First-principles data

* VMn3Te8, Ga_Mn defect in a sheet, 1 out of 9: HSE06 hybrid DFT (remark: doubtful: it includes the strain energy of another functional's geometry) substitutional energy 0.97 eV
* UAsTe(100) surface (space group #129), t_film = 6.1 Å: SCAN+rVV10 (remark: doubtful: it includes the strain energy of another functional's geometry) surface formation energy 0.89 J m⁻²
* Cs2NiP2S6 (space group #14): r2SCAN50 calculated maximum bandgap in the neighbourhood of the Fermi energy 6.706 eV, calculated E_LUMO − E_HOMO 6.706 eV, maximum local spin moment 1.778 Bohr magnetons
* WPtAl (space group #119), neutral Va_W defect (next to 6 Al, 4 Pt and 2 W), 24-atom simulation cell, with respect to the elemental phases: r2SCAN+rVV10 (remark: doubtful: it includes the strain energy of another functional's geometry) E_form 1.34 eV
* Mn5Co (space group #65): DFT (PBEsol) (remark: doubtful) enthalpy of formation -0.05 eV/atom
* Ti3Ni2Si3 (space group #63), neutral Va_Ni defect, 48-atom simulation cell: r2SCAN+rVV10 N(E) within ~0.4 eV of E_F 0.614 states/eV per atom
* Rb2PdCl3I(110) surface (space group #38), t_film = 6.2 Å: r2SCAN+rVV10 calculated band-gap energy 1.56 eV
* ScTe (scandium monotelluride) (space group #194), Au_Sc defect, 1 out of 16: SCAN+rVV10 N(E) within ~0.4 eV of E_F 0.625 states/eV per atom
* Fr2AgAuCl6(100) surface (space group #139), t_film = 10.9 Å: r2SCAN+rVV10 calculated band-gap energy 1.42 eV
* PbO2 (space group Pnma), W substituting for Pb, 1 in 8: r2SCAN meta-GGA N(E) within ~0.4 eV of E_F 0.114 states/eV per atom
* Mn2Ni4Zn3(110) surface (space group #12), t_film = 9.9 Å: HSEsol magnetization M 1.13 μB/atom
* Ru3Co(10-10) surface (space group #194), t_film = 13.7 Å: DFT (PBEsol) N(E) within ~0.2 eV of E_F 1.252 states/eV per atom, electron spin polarization in an energy window around E_F 3.06 %, maximum local spin moment 0.854 Bohr magnetons
* CoCuAl3(11-20) surface (space group #160), t_film = 4.1 Å: r2SCAN meta-GGA N(E) within ~0.2 eV of E_F 0.368 states/eV per atom, electron spin polarization in an energy window around E_F -20.35 %, maximum local spin moment 1.883 Bohr magnetons
* Ti6TaSiC4 (space group P-6m2), Nb substituting for Ta, 1 in 4: HSE06 hybrid DFT N(E) within ~0.4 eV of E_F 0.360 states/eV per atom
* Ta2WMoN4 (space group #10), Hf_Ta defect (site 2 of 2), 1 out of 8: r2SCAN meta-GGA unit-cell parameter a 4.944 Å, cell parameter along the b axis 2.919 Å, c-axis length 5.790 Å, mean dopant–neighbour distance over the 6 closest atoms 2.225 Å, volumetric strain based on volume per atom 0.736 %
* CoMoP2 (space group P63/mmc), (11-20) surface, 8.2 Å film: r2SCAN meta-GGA surface formation energy 2.43 J m⁻²